First-principles data

RPBE + a wind-force scattering model predicts that the jump of one host Ru atom into a neighboring Ru vacancy in Ru in P63/mmc (2.7 Å jump with fractional vector 1, 1, 0) (remark: the same calculation in r2SCAN missed its lab check; its sign is often wrong in transition metals) has an electron-wind coefficient K = Z*_wind ρ for current along the jump (negative for a push along the electron flow) of 132 μΩ cm.
dielectric-dependent range-separated hybrid r2SCAN predicts that free-standing puckered SnS ML with Cl at one S site (remark: depends on the cell's size; one charge is never the lowest in HSE06 (negative U); such values missed their lab check) has a charge-state transition level (+/0) referenced to the VBM of 2.23 eV, a charge-state transition level (+/0) under the CBM of 0.85 eV, a position of the +1/0 defect transition level relative to E_vac of -3.44 eV, a charge-state transition level (0/-) referenced to the VBM of 2.25 eV, a charge-state transition level (0/-) under the CBM of 0.83 eV and a position of the 0/-1 defect transition level relative to E_vac of -3.42 eV.
r²SCAN predicts that P substituting for Si at the coincidence interface of C54 TiSi2(001) with Ru(0001) (one solute atom per 0.79 nm², matched at 1:3 surface cells, rotated by 29.9°, Ru strained by 2% and 1.4%, with a the shortest axis and c the longest) (remark: not checked against measurements; an idealized interface, with no sites tried inside the Ru) has a segregation energy at the most stable site, relative to a substitutional site in bulk TiSi2 (negative = favorable segregation) of -0.07 eV.
HSE06 ΔSCF on r2SCAN geometries gives the H_i-F_O complex in cubic yttrium oxide in Ia-3 (charge 0, atom: F with 4 Y at 2.34 to 2.55 Å and 4 O at 2.87 to 2.93 Å, part of the defect) (remark: such values missed their lab check, which had only other elements) a F 1s core-level binding energy shift relative to substitutional F on the O site in charge state +1 of -0.50 eV.
r2SCAN+rVV10//rev-vdW-DF2 gives a layer of adsorbed NH on the Al-terminated γ-TiAl(110) slab (1.37 nm² cell) (remark: not checked against measurements; the surface itself rearranges; may be far too high, as forms that rebuild the surface were set aside; the slab's lower magnetic state isn't used) an E_f per adsorbate at 15.3 nm⁻² (average, referenced to NH3(g) and H2(g)) of -0.84 eV.
RPBE//rev-vdW-DF2 gives the (103) surface of ZrAl3 in I4/mmm (outer planes as cut: Al/Zr/Al/Zr at depths of 0.0/0.4/0.8/1.3 Å, axes: 4.0 × 4.0 × 17.3 Å) (remark: not checked against measurements) a work function Φ of 3.77 eV. When ZrAl3 (phase not stated) is measured, the work function is 3.31 eV (1400 K, approximate).
HSE06 on r2SCAN geometries predicts that Te on N's site at the I1 stacking fault on (0001) in AlN in P63mc (charge +1) (remark: not checked against measurements; a lower structure may be missing) has a dopant segregation energy at the site closest to the fault plane, taken from the side of the polar fault with the lower dopant energy, negative values meaning segregation is favored of -0.125 eV.
DD-PBE0 predicts that nitrogen substituting for oxygen in amorphous indium gallium zinc oxide (In:Ga:Zn = 1:2:1) (at an O site originally bonded to Zn at 1.99 Å, In at 2.16 Å, Ga at 2.18 Å, In at 2.23 Å) (remark: a learned potential made the glass; not checked against measurements, and a related check on crystals missed; one site in one model) has a charge-state transition level (+/-) under the CBM of 1.79 eV and a charge-state transition level (+/-) referenced to the VBM of 2.01 eV.
r²SCAN predicts that an In atom (bonded to 5 O; 3.95 Å from the defect) at interstitial H (charge +1; as a hydroxyl; nearest metals In at 2.4 Å, In at 2.6 Å, Ga at 2.9 Å, In at 3.0 Å and Ga at 3.1 Å) in amorphous InGaZnO4 (a-InGaZnO4) (remark: not checked against measurements; a learned potential made the glass; without the cell's charged background, about 0.2 eV higher per unit of positive charge; with the core hole its sign may differ) has an initial-state In 1s core-level binding energy shift relative to the In average in the defect-free film of 0.28 eV and an initial-state indium 1s core-electron binding energy minus that of the same atom without the defect of 0.01 eV.
ωB97M-V/SMD//B3LYP-D4 gives the third intermediate in the aqueous cleavage of the Ti-N bond of Ti(OH)3-NHTi(OH)3 (a cluster model of the oxidised surface of a nitride of Ti) by H2O2 (keeping its O-O bond) (3 further explicit waters, etchant at 1 mol/L, a path on which the metal first binds the new group; at this point: with the bond whole and a new group other than water on the metal) a bond order (Wiberg) of the Ti–N linkage to the departing fragment of 0.45, an intrinsic atomic orbital partial charge on the central titanium atom of 1.42 e and an IAO partial charge of the leaving nitrogen atom of -0.92 e.
r²SCAN gives interstitial H near the interface of amorphous Al2O3 on amorphous InGa3Zn2O8 (1.3 Å into the amorphous InGa3Zn2O8 from interface 2, bonded to 1 O at charge +1, bonded to 1 Ga + 1 In at charge -1) (remark: one site in one model; shallow levels aren't counted) an equilibrium charge state over the entire bandgap of amorphous InGa3Zn2O8 of 1 e.
r²SCAN gives NiAs-type IrSn (remark: not checked against measurements) a squared Drude plasma frequency (ħω_p)² along a of 48.6 eV² and a (ħω_p,c)² of 27.6 eV².